Calculated properties

Within HSE06, Li2AgAs in F-43m is found to have a calculated least direct gap of 0.27 eV, a density of 5.25 g/cm³ and an energy above competing phases of 26 meV/atom.
CsIn<sub>4</sub>AlTe<sub>8</sub> in No. 12 was studied in r²SCAN+rVV10, where its density equals 5.76 g/cm³ and its cohesive energy equals 3.06 eV/atom.
Within PBEsol, Sc<sub>3</sub>B<sub>2</sub>N<sub>3</sub> in No. 65 is found to have a mean linear thermal expansion at 300 K in the full quasi-harmonic approximation by PBEsol of 7.7 10⁻⁶/K and a share of the other modes' expansion at 300 K that stiffening modes cancel, by PBEsol of 0.0 %.
CaAu in Pnma was studied in r2SCAN, where its magnetic moment equals 0.00 μB/atom.
pyrochlore Tl<sub>2</sub>Mn<sub>2</sub>O<sub>7</sub> was studied in r²SCAN+U, where its magnetic moment equals 0.55 μB/atom. Experiment gives it a saturation moment per atom of 0.498 μB (pyrochlore).
Zn2PbAs2 in P-3m1 was studied in r2SCAN, where its formation energy equals -0.20 eV/atom.
Within phonons alone in PBEsol, at 300 K, beta′-AgZn is found to have a mean free path of electrons at 300 K of 15.6 nm.
AgAl in No. 198 was studied in r²SCAN, from the optical spectrum, where its plasma energy of the free electrons equals 4.38 eV.
Within r2SCAN, RbLiZnO<sub>2</sub> in No. 119 is found to have a formation energy of -1.68 eV/atom.
Within phonons alone in PBEsol, at 300 K, AgTaS<sub>2</sub> in No. 194 is found to have a mean free path of electrons at 300 K of 4.2 nm.
Within r2SCAN, A15 Mo<sub>3</sub>Ir is found to have a density of 13.01 g/cm³, an energy above competing phases of 75 meV/atom, a cohesive energy of 6.10 eV/atom and a states at Fermi level of 1.10 per eV per atom.
Within r2SCAN, Mg<sub>3</sub>AsH in No. 221 is found to have a magnetic moment of 0.00 μB/atom.